Simulation summary

Yb (Fm-3m, cubic)
functional: r²SCAN
remark: metallic, and in good metals electrons carry most of the heat
ratio of bulk to shear moduli (K/G): 1.84
speed of longitudinal sound waves: 2.10 km s⁻¹
transverse sound velocity: 1.18 km s⁻¹
average acoustic velocity: 1.31 km s⁻¹
Debye temperature: 119 K
minimum lattice thermal conductivity κ_min: 0.23 W m-1 K-1
experimental value: longitudinal speed of sound = 1.8 km/s, transverse speed of sound = 1.193 km/s (293 K), Debye temperature = 118 K

NiIr4 (I4/m)
functional: r²SCAN
reflectance (λ = 450 nm): 74 %
reflectance (λ = 550 nm): 75 %
reflectance (λ = 633 nm): 76 %
reflectance (λ = 650 nm): 76 %

KMnP (P4/nmm, tetragonal)
functional: r²SCAN+rVV10 shifted to the HSE06 gap
static index of refraction (electronic only): 2.65
high-frequency dielectric constant: 7.02
real refractive index (589 nm): 3.16
Δn(λ → ∞): 0.260
optical birefringence at 589 nm: 0.558
E_onset (direct absorption, α = 1/μm): 2.16 eV

Y5ScPd6 (Immm, orthorhombic)
functional: r²SCAN
absorptive part of the interband relative permittivity at 0.5 eV: 10
absorptive part of the interband relative permittivity at 0.75 eV: 4.7
absorptive part of the interband relative permittivity at 1 eV: 5.1
absorptive part of the interband relative permittivity at 1.25 eV: 12
absorptive part of the interband relative permittivity at 1.5 eV: 14
absorptive part of the interband relative permittivity at 2 eV: 7.6

InGaSe3 (P61)
functional: r²SCAN+rVV10
n(Se 4p) per atom summed over filled states: 4.5
occupied Se 4p band center relative to the valence band maximum: -2.11 eV

Ca5Pt2Ag (I4/mcm)
functional: r²SCAN
density of states at the Fermi energy: 0.63 per eV per atom

KCuHgF6 (P312)
functional: r²SCAN shifted to the HSE06 gap
E_onset (direct absorption, α = 1/μm): 3.58 eV
calculated absorption onset relative to the band gap: 0.13 eV
E_onset (direct absorption, α = 10/μm): 3.63 eV
coefficient of direct absorption for 589 nm light: 0.00 per μm
ideal solar cell efficiency η (thickness L = 0.5 μm, direct absorption): 0.8 %

C10H8Cl2I2N2Pt (C2/c, monoclinic)
functional: r²SCAN+rVV10 shifted to the HSE06 gap
static index of refraction (electronic only): 1.96
high-frequency dielectric constant: 3.84
real refractive index (589 nm): 2.03
Δn(λ → ∞): 0.339
optical birefringence at 589 nm: 0.385
Abbe value: 20